Calculated properties

1. Mg2Be2ZnTe5 in R3m, at 1 GPa: MACE-MPA-0 (machine-learned potential) average volume per atom 22.3 Å3/atom
2. InAl2B2As5 in R3m: PET-OMat-S (machine-learned potential) ΔE$_f$ 0.03 eV per atom
3. tetragonal Nb$_5$W$_4$ in I4/mmm, -1.5% biaxial strain parallel to (001): LAK DOS within ~0.2 eV of E$_F$ 0.752 states/eV per atom
4. tetragonal CrFe$_2$Ni$_5$ in I4/mmm: MEAM (force field) (remark: without LO-TO splitting) ω$_{max}$(Γ) 286 1/cm
5. orthorhombic WMoIr2Co4 in Amm2, +1% biaxial (001) strain at constant perpendicular cell length: r2SCAN magnetic moment 0.44 μ_B/atom
6. tetragonal Hf$_5$MoCo$_4$ in P4/mmm: PBEsol+DMFT long-time d-shell moment in the paramagnet (maximum over sites) 0.524 μB, largest equal-time local magnetic moment of any d shell 1.746 μB, m*/m$_{band}$ 1.653
7. rhombohedral TaCu in R$\bar{3}$m: PET-MAD-S 1.6 (machine-learned potential) (remark: without LO-TO splitting) ω$_{max}$(Γ) 210 1/cm
8. Cd4S2SeTe in I-42m: PBEsol average volume per atom 27.8 Å3/atom